Q: What does PET-OMat-S (machine-learned potential) give for lanthanum nickel germanide (LaNi2Ge2) in #139 (under uniaxial strain of +1% in the [001] direction, other dimensions fixed)?
A: The lowest optical phonon frequency at Γ (imaginary shown as negative) is 55.61 1/cm.

Task: estimate the DFT-PBEsol result for Pb2FeO3 in Immm.
Answer: enthalpy of formation -1.10 eV per atom

Task: estimate the DFT-PBE result for rubidium dihydrogen orthophosphate (RbH2PO4) in #11.
Answer: density ρ 2.680 g/cm^3, mean nearest-neighbor separation 1.464 Å, length of lattice vector a 4.936 Å, unit cell dimension b 6.255 Å, c 7.619 Å and β angle of the conventional unit cell 106.0 deg
Experimentally, RbH2PO4 (I-42d) has a density of 2.805 g/cm³ (single crystal).

Q: What does DFT-PBEsol give for the Fe-Co-Pd-Ni compound Fe3Co3Pd2Ni4 in #8?
A: The density of states within about 0.4 eV of the Fermi energy is 1.117 states/eV per atom, the spin polarisation near the Fermi level is -56.80 % and the max. atomic spin moment ms is 2.576 μ_B.